DFT results

When tetragonal GdZn₂SiGe (P4/nmm) is calculated with r2SCAN, the net magnetic moment is 1.42 μB per atom.
When Zr3Co3Zn2Hg (Amm2) (-1.5% biaxial strain in the (001) plane) is calculated with HISS, the net magnetic moment is 0.41 μB per atom.
When monoclinic Mn₂FeNi₆ (C2/m) is calculated with PBEsol, the net magnetic moment is 1.19 μB per atom.
We ran PBEsol on monoclinic SrZrFe₄Ge₄ (C2/m) (spins ferromagnetic) and found that its net magnetic moment is 0.71 μB per atom.
We ran HSE06 on hexagonal EuZnBi (P6₃/mmc) and found that its net magnetic moment is 2.41 μB per atom.
When rhombohedral CoGeO₃ (R32) (spins ferromagnetic) is calculated with rSCAN, the net magnetic moment is 0.60 μB per atom.
We ran PBEsol on orthorhombic SrPb₃V₂O₈ (Amm2) and found that its net magnetic moment is 0.12 μB per atom.
We ran BLYP on cubic Mn₄Ir₃PtSn₄ (P4̄3m) (spins parallel) and found that its net magnetic moment is 1.12 μB per atom.
When rhombohedral RbGdTe₂ (R3̄m) is calculated with LDA+U+SOC, the net magnetic moment is 1.74 μB per atom.
When orthorhombic NdNi₄Si (Cmmm) is calculated with PBEsol, the net magnetic moment is 0.51 μB per atom.
When tetragonal CrPd₆Zn (P4/mmm) (spins 120° spiral) is calculated with PBEsol, the net magnetic moment is 0.00 μB per atom.
When rhombohedral NaHoO₂ (R3̄m) is calculated with PBEsol+U, the net magnetic moment is 1.00 μB per atom.
When trigonal Fe₆CN₂ (P3̄1m) (at 15 GPa) is calculated with r2SCAN, the net magnetic moment is 1.56 μB per atom.
When tetragonal MnPdP (P4/nmm) (on the lattice of MnNiP) is calculated with PBEsol, the net magnetic moment is 0.63 μB per atom.
When tetragonal Fe₆SnSi (P4/mmm) (spins ferromagnetic) is calculated with PBEsol+SOC, the net magnetic moment is 1.38 μB per atom.
We ran r2SCAN on Sc2Mn4SiGeC2 (Amm2) and found that its net magnetic moment is 0.69 μB per atom.
When tetragonal Co₃Pt (I4/mmm) is calculated with r2SCAN, the net magnetic moment is 1.52 μB per atom.
We ran rMS-RPBEl on monoclinic PrCoC₂ (Cc) and found that its net magnetic moment is 0.49 μB per atom.
We ran r2SCAN on trigonal PdRu₆Sn₄ (P3m1) and found that its net magnetic moment is 0.37 μB per atom.
When Ta4Fe5Ge (P4/mmm) (on the lattice of V4Fe5Ge) is calculated with MS-B86bl, the net magnetic moment is 0.39 μB per atom.
When rhombohedral Co₃Al₃Si (R3̄m) is calculated with HSE06, the net magnetic moment is 0.24 μB per atom.
We ran HSE06 on LaFeSe3 (Pnma) (spins ferromagnetic) and found that its net magnetic moment is 0.90 μB per atom.
We ran AM05+U+SOC on monoclinic BiCrCl₆ (C2) (on the lattice of BiCrBr6) and found that its net magnetic moment is 0.37 μB per atom.
Measurements on VPt3 (Cu3Au type, Pm-3m) find a saturation moment per atom of 0.0253 μB (atomically ordered). We ran r²SCAN+rVV10 on hexagonal VPt₃ (P6₃/mmc) (spins ferromagnetic) and found that its net magnetic moment is 0.28 μB per atom.